orthorhombic BiGe4Te5 [Immm, no. 71] | r2SCAN+rVV10 | volume-normalized absorption cross section of a small nanosphere in water (400–700 nm): 5.9 μm²/μm³ | volume-normalized absorption cross section of a small nanosphere in water (700–1350 nm): 1.6 μm²/μm³
hexagonal Al5InSr5 [P-6m2, no. 187] | r²SCAN | volume-normalized absorption cross section of a small nanosphere in water (400–700 nm): 20 μm²/μm³ | volume-normalized absorption cross section of a small nanosphere in water (700–1350 nm): 6.8 μm²/μm³
CoNbTe5 [Cmcm] | r2SCAN+rVV10 | volume-normalized absorption cross section of a small nanosphere in water (400–700 nm): 13 μm²/μm³ | volume-normalized absorption cross section of a small nanosphere in water (700–1350 nm): 6.3 μm²/μm³
tetragonal Ir3Ti2Zr [P4/mmm, no. 123] | r²SCAN | volume-normalized absorption cross section of a small nanosphere in water (400–700 nm): 9.5 μm²/μm³ | volume-normalized absorption cross section of a small nanosphere in water (700–1350 nm): 4.2 μm²/μm³
tetragonal AgCuZr6 [I4/mmm, no. 139] | r²SCAN | volume-normalized absorption cross section of a small nanosphere in water (400–700 nm): 16 μm²/μm³ | volume-normalized absorption cross section of a small nanosphere in water (700–1350 nm): 3.7 μm²/μm³
tetragonal Pd3ScZr2 [P4/mmm, no. 123] | r²SCAN | volume-normalized absorption cross section of a small nanosphere in water (400–700 nm): 30 μm²/μm³ | volume-normalized absorption cross section of a small nanosphere in water (700–1350 nm): 4.4 μm²/μm³
hexagonal AgBaBi [P6_3/mmc, no. 194] | r2SCAN+rVV10 | volume-normalized absorption cross section of a small nanosphere in water (400–700 nm): 15 μm²/μm³ | volume-normalized absorption cross section of a small nanosphere in water (700–1350 nm): 1.7 μm²/μm³
monoclinic AsBi2La4Se [P2/m, no. 10] | r2SCAN+rVV10 | volume-normalized absorption cross section of a small nanosphere in water (400–700 nm): 11 μm²/μm³ | volume-normalized absorption cross section of a small nanosphere in water (700–1350 nm): 4.0 μm²/μm³
tetragonal Au5Mn [P4/mmm, no. 123] | r²SCAN | volume-normalized absorption cross section of a small nanosphere in water (400–700 nm): 28 μm²/μm³ | volume-normalized absorption cross section of a small nanosphere in water (700–1350 nm): 2.3 μm²/μm³
trigonal Sb11Sn [P3m1, no. 156] | r2SCAN+rVV10 | volume-normalized absorption cross section of a small nanosphere in water (400–700 nm): 7.4 μm²/μm³ | volume-normalized absorption cross section of a small nanosphere in water (700–1350 nm): 2.0 μm²/μm³
Y2TiRh5B2 [P4/mbm] | r²SCAN | volume-normalized absorption cross section of a small nanosphere in water (400–700 nm): 12 μm²/μm³ | volume-normalized absorption cross section of a small nanosphere in water (700–1350 nm): 5.9 μm²/μm³
hexagonal Al3In2La3Rh [P-62m, no. 189] | r²SCAN | volume-normalized absorption cross section of a small nanosphere in water (400–700 nm): 15 μm²/μm³ | volume-normalized absorption cross section of a small nanosphere in water (700–1350 nm): 5.3 μm²/μm³